{"compound": "HfSSe", "space_group": "P3m1, #156", "method": "PBE+D3(BJ)", "lattice constant a [Å]": 3.655, "lattice constant c [Å]": 5.926, "density [g/cm³]": 7.013, "mean distance to the nearest neighbour [Å]": 2.579, "mean distance from Se to its 3 nearest neighbours [Å]": 2.668}
{"compound": "Sn4Si4C5Ge3", "space_group": "Pm, #6", "method": "r²SCAN", "lattice constant a [Å]": 6.364, "lattice constant b [Å]": 3.533, "lattice constant c [Å]": 12.09, "density [g/cm³]": 5.287, "mean distance to the nearest neighbour [Å]": 2.080, "β of the conventional cell [°]": 90.00}
{"compound": "intermetallic FeCo2Ni", "space_group": "P3m1, #156", "method": "r²SCAN", "lattice constant a [Å]": 2.485, "lattice constant c [Å]": 8.178}
{"compound": "WMoGeSi3", "space_group": "Cm", "system": "Ga substituting for Ge, 25% Ga", "method": "r²SCAN", "lattice constant a [Å]": 8.559, "lattice constant b [Å]": 3.233, "lattice constant c [Å]": 6.467, "mean distance from the doped site to its 10 nearest neighbours [Å]": 2.656, "change in volume per atom [%]": 0.005}
{"compound": "rock-salt ScN", "method": "GGA-PBEsol", "lattice constant a [Å]": 4.465, "density [g/cm³]": 4.399, "mean distance to the nearest neighbour [Å]": 2.233, "mean distance from Sc to its 6 nearest neighbours [Å]": 2.233, "measured": "a = 4.502 Å (rocksalt), density 4.21 g/cm³ (cubic, theoretical density)"}
{"compound": "SnGeSi", "space_group": "P3m1, #156", "system": "Sb-on-Sn substitution (Sb_Sn) (next to 4 Si), 1 in 8", "method": "r²SCAN", "lattice constant a [Å]": 4.180, "lattice constant c [Å]": 10.24, "mean distance from the doped site to its 4 nearest neighbours [Å]": 2.629, "change in volume per atom [%]": 0.383}
{"compound": "CuGaS2 (copper gallium sulfide)", "space_group": "P4/mmm, #123", "method": "r²SCAN", "lattice constant a [Å]": 3.559, "lattice constant c [Å]": 4.946}
{"compound": "CuTi2S4 (copper titanium sulfide)", "space_group": "I41/amd, #141", "system": "Sn-on-Ti substitution (Sn_Ti), 1 in 8", "method": "GGA-PBEsol", "lattice constant a [Å]": 7.039, "lattice constant c [Å]": 9.948, "mean distance from the doped site to its 6 nearest neighbours [Å]": 2.588, "change in volume per atom [%]": 2.325}
{"compound": "InGa2AlO6 (indium gallium aluminum oxide)", "space_group": "R3, #146", "system": "Pb-on-Al substitution (Pb_Al), 1 in 4", "method": "r²SCAN", "lattice constant a [Å]": 5.156, "lattice constant c [Å]": 13.69, "mean distance from the doped site to its 6 nearest neighbours [Å]": 2.266, "change in volume per atom [%]": 3.718}
{"compound": "G-phase Ni16Ti6Ge7", "system": "Mo-on-Ti substitution (Mo_Ti), 1 in 6", "method": "GGA-PBEsol", "lattice constant a [Å]": 11.24, "mean distance from the doped site to its 17 nearest neighbours [Å]": 2.901, "change in volume per atom [%]": -0.348}
{"compound": "ordered In0.5Sc0.5N", "space_group": "Cm, #8", "system": "C-on-N substitution (C_N) (site 2 of 6), 1 in 18", "method": "GGA-PBEsol", "lattice constant a [Å]": 12.39, "lattice constant b [Å]": 3.560, "lattice constant c [Å]": 8.261, "mean distance from the doped site to its 4 nearest neighbours [Å]": 2.182, "change in volume per atom [%]": 0.479}
{"compound": "GaIn3Te3Se", "space_group": "Immm, #71", "method": "r²SCAN", "lattice constant a [Å]": 6.072, "lattice constant b [Å]": 6.127, "lattice constant c [Å]": 12.02, "density [g/cm³]": 6.506, "mean distance to the nearest neighbour [Å]": 2.947, "mean distance from In to its 6 nearest neighbours [Å]": 3.040}